Simulation summary

trigonal Ni$_2$Al$_3$ (P$\bar{3}$m1), Pt diffusing by the vacancy mechanism, substitutional on the Ni site, paired with V_Ni by RPBE on r2SCAN geometries (remark: not checked against measurements; activation energies built on it missed their lab check) => migration barrier (within the (001) plane) 2.47 eV, upper bound on the migration barrier (in all three dimensions) 2.71 eV, top of the highest hop in which the guest moves (above the lowest guest-vacancy pair) 2.47 eV
hexagonal Ti$_3$SiC$_2$ (P6$_3$/mmc), interstitial Re diffusion by r²SCAN (remark: not checked against measurements) => migration barrier (within the (001) plane) 1.35 eV, upper bound on the migration barrier (in all three dimensions) 8.95 eV, solution energy at the highest saddle (against bulk Re) 2.91 eV
wurtzite BeO (P6$_3$mc), interstitial Li diffusion, path: the lowest for long-range travel within one plane, charge +1 by r²SCAN (remark: not checked against measurements) => migration barrier 1.38 eV, migration volume (positive if pressure raises the barrier) 3.7 Å³, slope of the migration barrier with tensile biaxial strain in the (001) plane 47 meV/%, slope of the migration barrier with tensile strain under uniaxial stress along [100] 18 meV/%
orthorhombic ZrSi$_2$ (Cmcm), Sb diffusing by the vacancy mechanism, Si-site substitution with a V_Si partner, c < a < b setting by r²SCAN (remark: not checked against measurements; activation energies built on it missed their lab check) => migration barrier (within the (010) plane) 1.05 eV, upper bound on the migration barrier (in all three dimensions) 2.47 eV, top of the highest hop in which the guest moves (above the lowest guest-vacancy pair) 0.77 eV